Computed values

[r²SCAN] O vacancy decorated with 2 H atoms near the amorphous Al2O3/amorphous InGaZnO4 interface, within non-crystalline Al2O3, 1.2 Å from interface no. 1 (remark: one site in one model; shallow levels aren't counted; the passivant doesn't stay bonded at the defect; includes a wider rearrangement of the stack): only stable charge state within the gap of amorphous InGaZnO4 = 4 e
[r²SCAN] defect complex of an oxygen vacancy and an added chlorine atom near the a-SiO2/a-InGaZnO4 heterointerface (model 2), within non-crystalline InGaZnO4, 1.2 Å from interface no. 1 (remark: one site in one model; shallow levels aren't counted): only stable charge state within the gap of amorphous InGaZnO4 = 1 e